## amorphous HfO2 with 6.7 OH per nm², reaction O-H* + HfCpCl3 → O-Hf(C5H5)Cl2* + HCl (HfCpCl3 = trichloro(cyclopentadienyl)hafnium), 1.19 nm² cell
ωB97M-V//r²SCAN+rVV10 results
remark: r2SCAN+rVV10 missed its lab check on barriers; from a constrained structure, not a true saddle; one patch of a glass that a learned potential made
activation energy Ea referenced to the adsorbed state: 1.40 eV
transition-state energy relative to the separated reactants: -1.17 eV

## fluorinated wz-ZnO(10-10), 11.9 F nm⁻², ligand transfer F* + SiBr4 → Br* + SiFBr3, which hands Br to a top Zn atom (originally bonded to 4 F and 1 O), 1.34 nm² surface cell
HSE06-D3(BJ)//r²SCAN+rVV10 results
remark: r2SCAN+rVV10 missed its lab check on barriers; the surface is metastable, as it has a lower form
activation energy Ea, referenced to the adsorbed state: 0.43 eV
transition-state energy relative to the separated reactants: -0.24 eV
reverse barrier height referenced to the adsorbed products: 1.63 eV
overall energy barrier, desorption included (largest energy rise from any state to any later state): 0.61 eV

## bare α-MoO3(010), ligand transfer O* + Htfac → O-H* + tfac* (tfac = trifluoroacetylacetonate), which hands tfac to a top Mo atom (originally bonded to 6 O), 1.29 nm² cell
rev-vdW-DF2//r²SCAN+rVV10 results
remark: not checked against measurements; a lower path may exist; the slab may be too thin
activation energy Ea, referenced to the adsorbed state: 1.48 eV
transition-state energy relative to the separated reactants: 1.17 eV
activation energy of the reverse reaction: 0.80 eV
highest overall barrier between any state and a later state on the energy profile: 1.48 eV

## non-crystalline SiO2 with 4.1 surface OH groups per square nanometer, reaction O-H* + Ge2H6 → O-GeH2(GeH3)* + H2, 1.45 nm² supercell
ωB97M-V//r²SCAN+rVV10 results
remark: r2SCAN+rVV10 missed its lab check on barriers; one patch of a glass that a learned potential made; the slab has a lower form
activation energy Ea referenced to the adsorbed state: 1.83 eV
transition-state energy relative to the separated reactants: 1.24 eV

## clean Si(001)-2×1, strained by −3.0% in its plane, with its top layer of P, reaction 2 P (top layer) → P2(g) + a dimer vacancy (desorption of a group V dimer) at the two atoms of one dimer (bare P and bare P), 2.22 nm² surface cell
RPBE//r²SCAN+rVV10 results
remark: not checked against measurements; for the first to leave a perfect terrace; no saddle was found
activation energy: 5.34 eV

## otherwise clean Si0.5Ge0.5(001)(2×1) of an unrelaxed epilayer lattice-locked to silicon, −2.0% biaxial strain, reaction Cl* + H* → HCl(g) (recombinative desorption) at the two atoms of one dimer (Ge-Cl and Ge-H), 2.36 nm² surface cell
rev-vdW-DF2//r²SCAN+rVV10 results
remark: r2SCAN+rVV10 missed its lab check on barriers; one random arrangement of the alloy; the reference surface relaxed to a lower form
activation energy: 1.49 eV
Eb,rev referenced to the adsorbed products: 0.12 eV
overall activation energy, largest rise from any state to a later one, with desorption included: 1.52 eV

## otherwise bare β2(2×4)-reconstructed GaAs(001) surface, reaction H* + H* → H2(g) (recombinative desorption) at a threefold atom at the trench's edge and the dimer atom that it bears (Ga-H and As-H), 2.55 nm² surface cell
ωB97M-V//r²SCAN+rVV10 results
remark: r2SCAN+rVV10 missed its lab check on barriers; a higher saddle may lie on the way
activation energy: 1.91 eV
Eb,rev referenced to the adsorbed products: 1.59 eV

## otherwise H-terminated Si(001)-(2×1) with nonrebonded SB steps, reaction SiH3* + H* → SiH2* + H2(g) (elimination from an adsorbed fragment; the group's H leaves with the other site's H) at two neighbouring atoms of a step's edge (Si-SiH3 and Si-H), 4.73 nm² surface cell
r²SCAN+rVV10 results
remark: not checked against measurements
activation energy: 2.59 eV